DFT-LDA run on perovskite BaZrO3 with 1 Y substituting for Zr and 1 H interstitial per 8 formula units, lowest arrangement found, stress-free, space group P1, pseudocubic axes a ≤ b ≤ c, single domain at 0 K and fixed strain (remark: the same calculation in r2SCAN+rVV10 missed its lab check; the cell is polar, so this may be a frozen ferroelectric's response) finished: lowest principal static dielectric constant = 37.9, intermediate principal value of the static permittivity tensor = 43.4, largest principal zero-frequency dielectric constant = 53.8
HSE06 hybrid DFT run on wurtzite aluminum nitride, complex of a Be-on-Al substitution and a Sc-on-Al substitution (BeAl–ScAl), charge 0, spin 1/2, about C1 symmetry finished: N↑ − N↓ summed over all Al atoms = 0.01 electrons, N↑ − N↓ summed over all Be atoms = 0.01 electrons, N↑ − N↓ summed over all N atoms = 0.99 electrons, N↑ − N↓ summed over all Sc atoms = 0.00 electrons
PBEsol on r2SCAN geometries run on RuTi in Pm-3m, Os migration by the vacancy mechanism, on Ti's site, paired with a vacancy of Ti (remark: not checked against measurements; an upper bound; activation energies built on it missed their lab check) finished: Em (3D) = 2.98 eV, highest saddle-point energy for solute jumps, relative to the most stable solute–vacancy pair = 1.97 eV
harmonic transition-state theory on r2SCAN+rVV10//rev-vdW-DF2 run on reaction Ir(EtCp)(chd)* → Ir(cyclo[C(CHCH3)CHCHCHCH])(chd)* + H* on Ir(111) precovered with 5.6 NH per nm², 1.61 nm² cell, chd: 1,3-cyclohexadiene (remark: the same calculation in rev-vdW-DF2 missed its lab check on clean surfaces' barriers; the barrier may be too high, as the path starts above the reactants' lowest state; counts from the reactant's rearranged layer; the top may be too high, as its layer is in a higher form than the reactant's; the search may have missed a lower arrangement of the layer; may be too fast, as any rise to the separated fragments isn't counted) finished: common logarithm of the reaction probability per surface collision from the gas phase at 300 °C, layer blocking not included = -6.8
r2SCAN meta-GGA run on a-InGaZnO (In:Ga:Zn = 1:3:2), O atom (bonded to 2 Ga and 1 Zn; 2.64 Å from the defect) at an O vacancy (charge +2; the missing O was bonded to 3 Ga and 1 Zn; nearest metals Ga at 2.1 Å, Ga at 2.3 Å, Ga at 2.3 Å, Zn at 2.4 Å and Ga at 3.0 Å) (remark: such values missed their lab check; a learned potential made the glass) finished: C_Q(¹⁷O) = 5.12 MHz, EFG asymmetry parameter η = 0.17
ωB97M-V/C-PCM//B3LYP-D4 run on splitting of the Ge-Ge bond by HF under aqueous conditions in the GeH2(GeH3)-GeH3 cluster representing germanium, 6 further explicit waters, etchant at 1 mol/L, direct path with no adduct (remark: this method missed its lab check) finished: reactant-complex free energy at 25 °C, referenced to the free reactants = 43.6 kJ/mol, Gibbs free energy of the TS relative to separated reactants, Ge-F formation with Ge-Ge cleavage and H transfer, at 25 °C = 166.7 kJ/mol, relative free energy of the product complex (PC) at 25 °C, with the sum of the isolated reactants set to zero = 59.8 kJ/mol
LDA on r2SCAN+rVV10 geometries run on m-Hf0.5Zr0.5O2 (001) slab in vacuum (P21/c, 6 cation layers), Hf and Zr in alternate planes, 2×1 cell, bare, doped with 2 La for Hf and 1 O vacancy per 53 Å² cell, dopants in the middle layers (remark: not checked against measurements; its sign can depend on which middle layer the dopants took) finished: vacuum-level shift on doping at the face where the level was initially higher minus that at the face where it was initially lower = -0.21 eV
r2SCAN on HSE06 geometries run on ferroelectric orthorhombic hafnium oxide, complex of a La-on-Hf substitution and a Ta-on-Hf substitution (LaHf–TaHf), charge +1, spin 1/2, about C1 symmetry, nucleus: Hf with 7 O at 2.00 to 2.32 Å, 2.08 Å from the atom with the most spin (remark: a lower, rearranged state exists; the electron may be partly the host's own) finished: N↑ − N↓ in the atom's Voronoi cell = -0.010 electrons
rev-vdW-DF2 run on amorphous SiO2 with 4.1 OH/nm², band of the O-H stretch of weakly hydrogen-bonded OH bonded to Si (one mode per cell) at the reacting site before the step O-H* + O-MoCl4* → (O)2MoCl3* + HCl (earlier: MoCl5 binds at O-H and loses Cl as HCl), 1.5 nm² cell (remark: one small patch, and a learned potential made the glass) finished: avg. bond length (stretching bonds) = 0.975 Å
r2SCAN+rVV10 run on single Se atom on a pristine freestanding 1H-WS2 monolayer, where it lands finished: calculated Γ–Γ electronic gap with 81 membrane atoms per supercell = 1.81 eV
ωB97X-D3(BJ) run on gas-phase ligand exchange Rh(EtCp)(CO)2 + AlCl3 → RhCl(CO)2 + Al(EtCp)Cl2 finished: S(TS) − ΣS(isolated starting reactants) at 298 K and 1 bar for step 1 of 2 on the singlet path = -186.4 J/(mol K), ZPE(TS) − ΣZPE(separated reactants) for step 1 of 2 on the singlet path = -0.1 kJ/mol
LAK on r2SCAN geometries run on heavily tantalum-doped β-Ga2O3 (C2/m) with dopants occupying 4.17% of the gallium sites (1.6×10²¹ atoms/cm³), periodic array of neutral dopants, site beside 6 O, at the undoped r2SCAN lattice, site symmetry m, no spin-orbit coupling (remark: not checked against measurements) finished: E − E_VBM of the second-lowest majority-spin Ta d level in the conduction band, band average = 5.00 eV, bottom of the second-lowest majority-spin Ta d level in the conduction band above the valence band edge = 4.86 eV, upper band edge of the 2nd-lowest Ta d level (majority spin) in the CB above the VB edge = 5.25 eV, filling of the second-lowest majority-channel Ta d resonance in the conduction band = 0.0 %, second-lowest majority-spin Ta d conduction-band level weight on Ta = 72 %
r2SCAN with HSE06 band edges run on MgZnO2 in Pmc21, Ru on Zn's site, an ordered alloy, in the growth that favours it most, with chemical potentials relative to the elements of 0 eV for Ru and -1.49 eV for Zn (remark: the host itself is unstable; the chemical potentials are unsure; the defect may not keep this charge in a larger cell; an unsure finite-size correction; not checked against measurements) finished: defect formation energy at the valence band maximum (q = +4) = -1.67 eV
r2SCAN+rVV10 run on one H2 molecule on free-standing monolayer 1H-MoS2 with a vacancy of one Mo and all its six S neighbours (remark: the empty opening is metastable; the gas bonds to the opening on its way, and may stay there; the molecule splits and forms again on the way; the molecule can also react with the sheet) finished: zero-point energy correction at the permeation transition state relative to the free gas = 0.057 eV
r2SCAN ΔSCF on r2SCAN+rVV10 geometries run on Ru(0001), with a quarter layer of O in hcp hollows (2×2), S atom (bonded to 3 Ru of the surface) of adsorbed atomic S, coverage 0.99 per nm² finished: S 2p3/2 binding energy (referenced to the Fermi level, calibrated to one measured line) = 161.41 eV
r2SCAN meta-GGA run on B/Y co-doped rocksalt AlN with 8.33% B and 8.33% Y on the cation sites, stress-free, one quasi-random Al40B4Y4N48 cell (remark: the same calculation in r2SCAN+rVV10 missed its lab check) finished: relative energy with respect to the wurtzite phase = 368.8 meV per formula unit
ωB97X-D3(BJ) run on TS for the homogeneous vapor-phase exchange of ligands that converts Pt(CH2CHCH2)2 and SiCl(CH3)3 into Pt(CH2CHCH2)Cl and Si(CH2CHCH2)(CH3)3, singlet path, step 2 of 2 finished: r(Pt–C) of the scissile bond = 2.37 Å, Pt-C Mayer bond order (bond broken by the reaction) = 0.56, r(Si–Cl) of the scissile bond = 3.60 Å, Si-Cl Mayer bond order (bond broken by the reaction) = 0.00, d(Pt–Cl) for the bond formed by the reaction = 2.36 Å, MBO(Pt–Cl) for the bond formed during the reaction = 0.78
rev-vdW-DF2//r2SCAN+rVV10 run on non-crystalline HfF4, reaction Hf* + 4 F* + 3 CH3OH(g) → Hf vacancy + HfF(OCH3)3(g) + 3 HF(g) at a top Hf atom (originally bonded to 6 F), 1.39 nm² cell (remark: r2SCAN+rVV10 missed its lab check on which materials etch; one site of one small amorphous model) finished: overall reaction energy per atom removed = 3.46 eV
binary-encounter-Bethe (BEB) theory on Hartree-Fock orbitals with an ωB97M-V threshold run on gaseous FeCpMe(CO)2, name: dicarbonyl(cyclopentadienyl)(methyl)iron (remark: not checked against measurements) finished: total electron impact ionisation cross-section at 50 eV = 19.0 Å², total electron impact ionisation cross-section at 70 eV = 20.9 Å², total electron impact ionisation cross-section at 100 eV = 21.1 Å², total electron impact ionisation cross-section at 200 eV = 17.9 Å², total electron impact ionisation cross-section at 500 eV = 11.1 Å², total electron impact ionisation cross-section at 1000 eV = 6.87 Å²
LC-ωPBE-D3(BJ)/SMD//B3LYP-D4 run on aqueous-phase Si-O bond breaking of the silylated oxide or low-k film cluster model Si(CH2CH2CF3)(CH3)2-OSiH3 by F⁻, 3 further explicit waters, etchant at 1 mol/L, associative path (remark: this method missed its lab check; the change with temperature is unreliable) finished: log₁₀(k_TST/s⁻¹) per bond (80 °C, [etchant] = 1 M) = -3.2
PBEsol with a finer k-mesh on r2SCAN+rVV10 geometries run on MFM capacitor at 0 V (ferroelectric: Pca21 Hf0.5Zr0.5O2 (111), both electrodes: Pt (111)), 6 cation planes thick, ordered alloy, fcc Pt strained to fit the film, abrupt single-domain model, polarization counted from cubic fluorite, polarized from bottom to top, with one O vacancy just under cation plane 3 from the bottom (by its place in the cubic fluorite), on a site that is fourfold in the bulk, one per 45 Å², neutral cell (remark: not checked against measurements; an electrode reconstructed; includes a local reversal of the film's polarization; includes a change in the film far from the defect; includes a slide or shear of the stack; includes the electrode's rearranging) finished: vacancy formation energy E_f (O2 reference at 0 K, no correction) = 3.63 eV
PBEsol on HSE06 geometries run on amorphous Al2O3 capped with amorphous ZrO2, O vacancy (charge 0; 4.2 Å into the amorphous ZrO2 from the interface; nearest its centre are Zr at 1.8 Å, Zr at 1.9 Å and O at 1.9 Å) in a stack (remark: atoms' shifts narrowly missed their lab check; one small model of the interface; includes a wider rearrangement of the stack) finished: defect-induced initial-state Zr 3d core-level shift for one atom 1.8 Å from the defect center = -0.35 eV, defect-induced initial-state Zr 3d core-level shift for one atom 1.9 Å from the defect center = -0.59 eV, defect-induced initial-state O 1s core-level shift for one atom 1.9 Å from the defect center = -0.11 eV, defect-induced initial-state O 1s core-level shift for one atom 2.0 Å from the defect center = 0.09 eV, defect-induced initial-state O 1s core-level shift for one atom 2.1 Å from the defect center = 0.19 eV, defect-induced initial-state Zr 3d core-level shift for one atom 2.4 Å from the defect center = -0.20 eV
r2SCAN meta-GGA run on CoSi2 in Fm-3m, cleavage through a sheet of C on Si sites in the (111) plane, fluorite-type structure, 2.05 C per nm² or 1 per 4 primitive cells of the plane, neutral cell, cut between atomic planes 1.53 Å apart, with Si outermost on both sides (remark: r2SCAN probably overstates the clean faces' magnetism) finished: decohesion energy without relaxation at a separation of 0.25 Å beyond the equilibrium interplanar spacing = 0.418 J/m2, decohesion energy without relaxation at a separation of 0.45 Å beyond the equilibrium interplanar spacing = 1.014 J/m2, decohesion energy without relaxation at a separation of 0.65 Å beyond the equilibrium interplanar spacing = 1.617 J/m2, decohesion energy without relaxation at a separation of 0.9 Å beyond the equilibrium interplanar spacing = 2.238 J/m2, decohesion energy without relaxation at a separation of 1.4 Å beyond the equilibrium interplanar spacing = 2.987 J/m2, decohesion energy without relaxation at a separation of 2.2 Å beyond the equilibrium interplanar spacing = 3.386 J/m2
PBEsol ΔSCF on r2SCAN+rVV10 geometries run on amorphous Al2O3 with 7.2 OH groups/nm², C atom (bonded to H, 2 C and Zr; one of 5 alike) of intact adsorbed ZrCp(NMe2)3, coverage 0.45 per nm² (remark: its lab check passed, but had no case like this; one small patch, and a learned potential made the glass; the surface is metastable, as it has a lower form; at best metastable, as a reacted form is lower; a bond of the surface opens) finished: binding energy Eb of the carbon 1s level with respect to the vacuum level of the surface without adsorbates (calibrated to one measured line) = 290.29 eV